First-principles data

KSbO(OH)4 (space group P-1); r2SCAN; NN O–H separation 0.97 Å; NN Sb–O separation 1.97 Å; NN K–O separation 2.88 Å
Ba3CdNb2O9 (space group P-3m1); r2SCAN; NN Nb–O separation 1.91 Å; NN Cd–O separation 2.25 Å; NN Ba–O separation 2.91 Å